DFT results

When an O atom (bonded to 1 Ga and 3 Zn; 3.12 Å from the defect) at an O vacancy holding one H (charge +1; as H on metal; the missing O was bonded to 1 Ga and 2 Zn; nearest metals Zn at 1.7 Å, Zn at 2.0 Å, Ga at 2.9 Å, Ga at 3.0 Å and Ga at 3.4 Å) in amorphous ternary oxide containing gallium and zinc in a mole ratio of 1 to 1 is calculated with r²SCAN (remark: not checked against measurements; a learned potential made the glass; without the cell's charged background, about 0.2 eV higher per unit of positive charge; with the core hole its sign may differ), the initial-state O 1s binding-energy shift (relative to its element's mean in the defect-free film) is -0.22 eV and the initial-state O 1s binding-energy shift (relative to the same atom without the defect) is -0.04 eV.
When an O atom (bonded to 3 In; 3.86 Å from the defect) at an O vacancy with one H 4.1 Å away (charge -1; as H on metal; the missing O was bonded to 1 In and 2 Ga; the metals nearest to the vacant site are In at 1.6 Å, In at 1.6 Å, In at 2.9 Å, In at 3.2 Å and Ga at 3.5 Å) in amorphous ternary oxide containing indium and gallium in a mole ratio of 2 to 1 is calculated with r²SCAN (remark: not checked against measurements; a learned potential made the glass; metals trap two of the electrons, and in HSE06 such forms are almost never as stable as charge +1; without the cell's charged background, about 0.2 eV higher per unit of positive charge; with the core hole its sign may differ), the initial-state O 1s binding-energy shift (relative to its element's mean in the defect-free film) is -0.46 eV and the initial-state O 1s binding-energy shift (relative to the same atom without the defect) is -0.16 eV.
We ran r²SCAN on an O atom (bonded to 2 In and 1 Ga; 3.32 Å from the defect) at interstitial H (charge -1; as a hydroxyl; nearest metals Ga at 2.4 Å, Ga at 2.6 Å, Zn at 2.7 Å, Ga at 2.8 Å and In at 3.0 Å) in amorphous In-Ga-Zn-O (In:Ga:Zn = 1:4:1) (remark: not checked against measurements; a learned potential made the glass; it may ionize in a larger cell; metals trap two of the electrons, and in HSE06 such forms are almost never as stable as charge +1; without the cell's charged background, about 0.2 eV higher per unit of positive charge; with the core hole its sign may differ) and found that its initial-state O 1s binding-energy shift (relative to its element's mean in the defect-free film) is -0.55 eV and its initial-state O 1s binding-energy shift (relative to the same atom without the defect) is -0.78 eV.